| compound | symmetry | method | remark | bulk ballistic conductance per area at 300 K (along [10-1]) [×10¹⁵ S/m²] |
|---|---|---|---|---|
| osmium monosilicide | Pm-3m | DFT (r2SCAN) | not checked against measurements | 0.457 |